When an O atom (bonded to 1 In, 1 Ga and 1 Zn; 3.71 Å from the defect) at an O vacancy (charge +2; the missing O was bonded to 3 In; nearest metals In at 2.3 Å, In at 2.5 Å, In at 2.7 Å, In at 3.2 Å and Ga at 3.5 Å) in amorphous InGaZnO4 (cooled at 270 K/ps) is calculated with r2SCAN meta-GGA (remark: not checked against measurements; a learned potential made the glass; without the cell's charged background, about 0.2 eV higher per unit of positive charge; with the core hole its sign may differ), the initial-state O 1s core-level binding energy shift relative to the O average in the defect-free film is -0.36 eV and the initial-state contribution to the O 1s binding energy shift, referenced to the same atom with no defect present is 0.11 eV.
When a surface Si atom (bonded to 4 N; 3.5 Å below the adsorbate-free surface's top heavy atom) beside reacted InMe3 (split into C2H6In (on N) and CH3 (on Si)) on amorphous Si3N4 with 4.3 NH2 and 4.3 NH per nm² (coverage 0.86 per nm²) is calculated with r2SCAN ΔSCF on r2SCAN+rVV10 geometries (remark: its lab check passed, but had no case like this; one small patch, and a learned potential made the glass; the surface is metastable, as it has a lower form; other products may be lower), the Si 2p3/2 core-electron binding energy (CEBE) from the adsorbate-free substrate's vacuum level on a scale anchored to one measured line is 105.22 eV, the Si 2p3/2 binding energy shift relative to the substrate peak is -0.02 eV, the initial-state Si 2p3/2 chemical shift referenced to the substrate signal is 0.01 eV and the final-state relaxation term in BE(Si 2p3/2) − BE(substrate Si 2p3/2) is -0.03 eV.
When the dissociation of adsorbed MoO2F into adsorbed MoO2 and F on C-precovered Mo(110) (7.1 C atoms per nm²) (lateral cell area: 1.12 nm²) is calculated with r2SCAN+rVV10//rev-vdW-DF2 (remark: the same calculation in rev-vdW-DF2 missed its lab check on clean surfaces' barriers; the layer has a lower arrangement that the search missed; the barrier may be too high, as the path starts above the reactants' lowest state; the surface itself rearranges; the search may have missed a lower arrangement of the layer; may include a further rebuilding of the surface; DFT didn't follow the whole path), the transition-state destabilisation relative to the clean surface, both energies referenced to the gas (positive = less stable) is -0.48 eV.
When wurtzite-type AlN with indium substituted on 16.7% of the cation sites ((0001) epitaxial film, +1% biaxial strain, alloy modeled by one Al40In8N48 SQS) is calculated with r2SCAN meta-GGA (remark: the same calculation in r2SCAN+rVV10 missed its lab check), the ε∞,⊥ is 4.61 and the high-frequency dielectric constant parallel to the c axis is 4.78.
We ran DFT (PBEsol) on Mg in an interstitial position in 4H-SiC (in the lowest-lying minimum on its diffusion path) (remark: not checked against measurements) and found that its lowest principal value of the defect elastic dipole, q = +2, Fermi energy at the valence-band maximum (expansion positive) is 5.9 eV, its intermediate principal value of the elastic dipole tensor (positive = expansive) for charge state +2, Fermi level at the VBM is 19.1 eV and its largest principal value of the elastic dipole tensor in charge state +2 with the Fermi level at the VBM (positive for lattice expansion) is 19.1 eV.
When a lone cobalt adatom on a pseudomorphic Mo monolayer film on Ta(110) is calculated with transition-state theory on RPBE with r2SCAN+rVV10's prefactor (remark: not checked against measurements; the added element's arrangement is assumed; the prefactor is assumed, and may be tenfold off), the adatom-surface atom exchange rate per path at 25 °C is 0.13 s⁻¹, the adatom-surface atom exchange rate per path at 100 °C is 57 s⁻¹, the adatom-surface atom exchange rate per path at 250 °C is 57000 s⁻¹ and the adatom-surface atom exchange rate per path at 400 °C is 2.6e+06 s⁻¹.
When t-phase ZrO2 (space group P42/nmc) with 3.12 cation% Lu and 3.12 cation% Nb (fully relaxed, single Zr30LuNbO64 SQS) is calculated with DFT-LDA (remark: the same calculation in r2SCAN+rVV10 missed its lab check), the mean static relative permittivity at constant strain is 39.9, the smallest principal component of the clamped static dielectric tensor is 21.1, the middle eigenvalue of the static dielectric tensor at fixed strain is 47.5 and the maximum principal static dielectric constant, strain-clamped is 51.2.
We ran B2GP-PLYP-D3(BJ)//ωB97X-D3(BJ) on the gas-phase dissociative ionization e⁻ + AlMe2(vinyl) → AlMe2 + C2H3⁺ + 2 e⁻ (remark: not checked against measurements) and found that its thermodynamic threshold (T = 0 K) is 12.48 eV.
We ran r2SCAN-D4//ωB97X-D3(BJ) on the gas-phase dissociative electron attachment e⁻ + AuCl(PMe3) → Au(PMe3) + Cl⁻ (remark: not checked against measurements) and found that its thermodynamic threshold (T = 0 K) is 1.09 eV.
When H in an interstitial position in Rh (space group No. 225) (in equilibrium with H2 at 1 bar, compound phases excluded) is calculated with RPBE on rescaled r2SCAN geometries, the log₁₀ solubility of H (H/host atomic ratio) at 100 °C is -7.3, the log₁₀ solubility of H (H/host atomic ratio) at 400 °C is -5.4 and the log₁₀ solubility of H (H/host atomic ratio) at 800 °C is -4.5.
When an O atom (bonded to 2 O) of intact adsorbed O3 on Si0.5Ge0.5(100)-(2×1), with one H on each dimer atom (coverage 0.82 per nm²) is calculated with r2SCAN on r2SCAN+rVV10 geometries (remark: one random arrangement of the alloy; at best metastable, as a reacted form is lower; a bond of the surface opens), the net Bader charge of the oxygen atom in the ground state is -0.04 e.
We ran r2SCAN meta-GGA on an O atom (bonded to 2 Ga and 1 Zn; 3.96 Å from the defect) at an O vacancy (charge 0; the missing O was bonded to 3 Ga; nearest metals Ga at 1.5 Å, Ga at 1.7 Å, Ga at 2.7 Å, Zn at 3.1 Å and Zn at 3.2 Å) in amorphous Ga-Zn oxide (Ga:Zn = 1:1) (remark: not checked against measurements; a learned potential made the glass; with the core hole its sign may differ) and found that its initial-state O 1s core-level binding energy shift relative to the O average in the defect-free film is -0.34 eV and its initial-state contribution to the O 1s binding energy shift, referenced to the same atom with no defect present is -0.09 eV.